First-principles data

We ran G0W0@ωB97X-D3(BJ)//ωB97X-D3(BJ) on gaseous GaCl(NH2) (name: amidochlorogallium) (remark: not checked against measurements) and found that its electron binding energy of occupied level 7, numbered downward from the highest with degenerate levels taken together is 15.2 eV, its electron binding energy of occupied level 8, numbered downward from the highest with degenerate levels taken together is 15.8 eV, its electron binding energy of occupied level 9, numbered downward from the highest with degenerate levels taken together is 16.8 eV, its electron binding energy of occupied level 10, numbered downward from the highest with degenerate levels taken together is 24.5 eV, its electron binding energy of occupied level 11, numbered downward from the highest with degenerate levels taken together is 26.0 eV and its electron binding energy of occupied level 12, numbered downward from the highest with degenerate levels taken together is 26.8 eV.
We ran G0W0@ωB97X-D3(BJ)//ωB97X-D3(BJ) on gaseous IrCp(CO)(PF3) (name: carbonyl(cyclopentadienyl)(trifluorophosphine)iridium) (remark: not checked against measurements) and found that its electron binding energy of occupied level 7, numbered downward from the highest with degenerate levels taken together is 13.2 eV, its electron binding energy of occupied level 8, numbered downward from the highest with degenerate levels taken together is 13.8 eV, its electron binding energy of occupied level 9, numbered downward from the highest with degenerate levels taken together is 14.1 eV, its electron binding energy of occupied level 10, numbered downward from the highest with degenerate levels taken together is 14.8 eV, its electron binding energy of occupied level 11, numbered downward from the highest with degenerate levels taken together is 15.1 eV and its electron binding energy of occupied level 12, numbered downward from the highest with degenerate levels taken together is 15.1 eV.
When gaseous BCl2(OSiH3) (name: dichloro(siloxy)borane) is calculated with G0W0@ωB97X-D3(BJ)//ωB97X-D3(BJ), the electron binding energy of occupied level 7, numbered downward from the highest with degenerate levels taken together is 13.7 eV, the electron binding energy of occupied level 8, numbered downward from the highest with degenerate levels taken together is 15.3 eV, the electron binding energy of occupied level 9, numbered downward from the highest with degenerate levels taken together is 16.1 eV and the electron binding energy of occupied level 10, numbered downward from the highest with degenerate levels taken together is 17.3 eV.
We ran G0W0@ωB97X-D3(BJ)//ωB97X-D3(BJ) on gaseous Ge(iPr)Cl3 (name: trichloro(isopropyl)germane) and found that its electron binding energy of occupied level 7, numbered downward from the highest with degenerate levels taken together is 13.9 eV, its electron binding energy of occupied level 8, numbered downward from the highest with degenerate levels taken together is 14.1 eV, its electron binding energy of occupied level 9, numbered downward from the highest with degenerate levels taken together is 14.4 eV, its electron binding energy of occupied level 10, numbered downward from the highest with degenerate levels taken together is 15.0 eV, its electron binding energy of occupied level 11, numbered downward from the highest with degenerate levels taken together is 15.7 eV and its electron binding energy of occupied level 12, numbered downward from the highest with degenerate levels taken together is 16.2 eV.
When gaseous MoO2(OMe) (name: methoxodioxomolybdenum) is calculated with G0W0@ωB97X-D3(BJ)//ωB97X-D3(BJ) (remark: not checked against measurements), the electron binding energy of occupied level 7, numbered downward from the highest with degenerate levels taken together is 13.5 eV, the electron binding energy of occupied level 8, numbered downward from the highest with degenerate levels taken together is 14.1 eV, the electron binding energy of occupied level 9, numbered downward from the highest with degenerate levels taken together is 14.3 eV, the electron binding energy of occupied level 10, numbered downward from the highest with degenerate levels taken together is 16.4 eV, the electron binding energy of occupied level 11, numbered downward from the highest with degenerate levels taken together is 16.9 eV and the electron binding energy of occupied level 12, numbered downward from the highest with degenerate levels taken together is 23.0 eV.
When gaseous PtCpMe3 (name: (cyclopentadienyl)trimethylplatinum) is calculated with G0W0@ωB97X-D3(BJ)//ωB97X-D3(BJ) (remark: not checked against measurements), the electron binding energy of occupied level 7, numbered downward from the highest with degenerate levels taken together is 13.4 eV, the electron binding energy of occupied level 8, numbered downward from the highest with degenerate levels taken together is 13.9 eV, the electron binding energy of occupied level 9, numbered downward from the highest with degenerate levels taken together is 14.1 eV, the electron binding energy of occupied level 10, numbered downward from the highest with degenerate levels taken together is 14.2 eV, the electron binding energy of occupied level 11, numbered downward from the highest with degenerate levels taken together is 14.5 eV and the electron binding energy of occupied level 12, numbered downward from the highest with degenerate levels taken together is 17.8 eV.
When gaseous Rh(C5Me5)(C2H4) (name: (ethylene)(pentamethylcyclopentadienyl)rhodium) is calculated with G0W0@ωB97X-D3(BJ)//ωB97X-D3(BJ) (remark: not checked against measurements), the electron binding energy of occupied level 7, numbered downward from the highest with degenerate levels taken together is 9.9 eV, the electron binding energy of occupied level 8, numbered downward from the highest with degenerate levels taken together is 11.8 eV, the electron binding energy of occupied level 9, numbered downward from the highest with degenerate levels taken together is 11.8 eV, the electron binding energy of occupied level 10, numbered downward from the highest with degenerate levels taken together is 12.6 eV, the electron binding energy of occupied level 11, numbered downward from the highest with degenerate levels taken together is 13.0 eV and the electron binding energy of occupied level 12, numbered downward from the highest with degenerate levels taken together is 13.4 eV.
We ran G0W0@ωB97X-D3(BJ)//ωB97X-D3(BJ) on gaseous Mo(CO)2(NO) (name: dicarbonyl(nitrosyl)molybdenum) (remark: not checked against measurements) and found that its electron binding energy of occupied level 7, numbered downward from the highest with degenerate levels taken together is 15.1 eV, its electron binding energy of occupied level 8, numbered downward from the highest with degenerate levels taken together is 15.5 eV, its electron binding energy of occupied level 9, numbered downward from the highest with degenerate levels taken together is 15.9 eV, its electron binding energy of occupied level 10, numbered downward from the highest with degenerate levels taken together is 16.2 eV, its electron binding energy of occupied level 11, numbered downward from the highest with degenerate levels taken together is 18.1 eV and its electron binding energy of occupied level 12, numbered downward from the highest with degenerate levels taken together is 18.5 eV.
We ran G0W0@ωB97X-D3(BJ)//ωB97X-D3(BJ) on gaseous Hf(NH2)2(NMe2) (name: diamido(dimethylamido)hafnium) (remark: not checked against measurements) and found that its electron binding energy of occupied level 7, numbered downward from the highest with degenerate levels taken together is 13.1 eV, its electron binding energy of occupied level 8, numbered downward from the highest with degenerate levels taken together is 13.2 eV, its electron binding energy of occupied level 9, numbered downward from the highest with degenerate levels taken together is 13.8 eV, its electron binding energy of occupied level 10, numbered downward from the highest with degenerate levels taken together is 15.1 eV, its electron binding energy of occupied level 11, numbered downward from the highest with degenerate levels taken together is 15.4 eV and its electron binding energy of occupied level 12, numbered downward from the highest with degenerate levels taken together is 15.8 eV.
When gaseous GeMeF2 (name: difluoro(methyl)germanium) is calculated with G0W0@ωB97X-D3(BJ)//ωB97X-D3(BJ) (remark: not checked against measurements), the electron binding energy of occupied level 7, numbered downward from the highest with degenerate levels taken together is 15.2 eV, the electron binding energy of occupied level 8, numbered downward from the highest with degenerate levels taken together is 15.2 eV, the electron binding energy of occupied level 9, numbered downward from the highest with degenerate levels taken together is 15.4 eV, the electron binding energy of occupied level 10, numbered downward from the highest with degenerate levels taken together is 15.4 eV, the electron binding energy of occupied level 11, numbered downward from the highest with degenerate levels taken together is 15.5 eV and the electron binding energy of occupied level 12, numbered downward from the highest with degenerate levels taken together is 15.8 eV.
When gaseous Hf(NMe2)2(OEt) (name: bis(dimethylamido)(ethoxo)hafnium) is calculated with G0W0@ωB97X-D3(BJ)//ωB97X-D3(BJ) (remark: not checked against measurements), the electron binding energy of occupied level 7, numbered downward from the highest with degenerate levels taken together is 12.8 eV, the electron binding energy of occupied level 8, numbered downward from the highest with degenerate levels taken together is 13.1 eV, the electron binding energy of occupied level 9, numbered downward from the highest with degenerate levels taken together is 13.5 eV, the electron binding energy of occupied level 10, numbered downward from the highest with degenerate levels taken together is 13.7 eV, the electron binding energy of occupied level 11, numbered downward from the highest with degenerate levels taken together is 14.3 eV and the electron binding energy of occupied level 12, numbered downward from the highest with degenerate levels taken together is 14.9 eV.
When gaseous ScH(OMe)2 (name: hydridodimethoxoscandium) is calculated with G0W0@ωB97X-D3(BJ)//ωB97X-D3(BJ) (remark: not checked against measurements), the electron binding energy of occupied level 7, numbered downward from the highest with degenerate levels taken together is 21.9 eV, the electron binding energy of occupied level 8, numbered downward from the highest with degenerate levels taken together is 29.9 eV and the electron binding energy of occupied level 9, numbered downward from the highest with degenerate levels taken together is 39.0 eV.